Computed values

formula  symmetry  theory  average distance from the O site to its first coordination shell [angstrom]
MgHgO$_{10}$  C2/m, no. 12  PBEsol  1.972
BaPO$_{3}$  P2$_{1}$/c, no. 14  PBEsol  1.544